Computed values

PET-MAD-S 1.6 (machine-learned potential) run on In3PAsSb (Imm2) (remark: without LO-TO splitting) finished: highest zone-center phonon = 287 cm⁻¹
DFT-PBE run on NaCl-type thallium monobromide, -1.2% uniaxial strain along [001] finished: theoretical smallest direct gap = 2.274 eV; vs experiment: unstrained TlBr (CsCl structure, Pm-3m): smallest direct gap 3.02 eV (4.2 K, X6+ to X6-)
HSE06@PBE run on Zr3Ge3N8 (R3) finished: theoretical smallest direct gap = 3.480 eV
PET-OMat-S (machine-learned potential) run on Y3C2Br (P-3m1), -0.75% biaxial strain in the (0001) plane finished: lowest optical phonon at the zone centre (negative if imaginary) = 61.48 cm⁻¹
DFT-PBE run on Ga2Al3P3As2 (R3m), -0.75% biaxial strain in the (0001) plane finished: volume = 21.7 Å³ per atom
WC run on Mn3CoSi4 (R3), -3% uniaxial strain along [0001] finished: density of states within about 0.2 eV of the Fermi level = 0.633 states/eV per atom, spin polarisation near the Fermi level = -13.27 %, largest spin moment on one atom = 0.598 μB
LAK run on In2PSb (R-3m), +1% biaxial strain in the (0001) plane finished: density of states within about 0.2 eV of the Fermi level = 0.417 states/eV per atom, mean Fermi velocity = 8.035 10⁵ m/s
SevenNet-l3i5 (machine-learned potential) run on Cd2Re2O7 (Fd-3m) finished: formation energy = -1.32 eV per atom
DFT (r2SCAN) run on FePt2Pd (P4/mmm), on the lattice of FePt2Ni finished: magnetic moment = 1.17 μB per atom
DFT-PBEsol run on HfSi2O6 (C222), on the lattice of TiSi2O6 finished: electron effective mass = 0.58 electron masses
PET-OMat-S (machine-learned potential) run on HfCoNiSi2 (I-4m2), -0.75% biaxial strain in the (100) plane finished: energy relative to the unstrained cell = 1.356 meV/atom, mean in-plane stress, positive in tension = -2.130 GPa
DFT-PBEsol run on Cu (Fm-3m) finished: lattice constant a = 3.557 Å, density = 9.377 g/cm³, mean distance to the nearest neighbour = 2.515 Å; vs experiment: a = 3.61 Å (fcc, 298 K), density 8.93 g/cm³ (cubic, 298 K)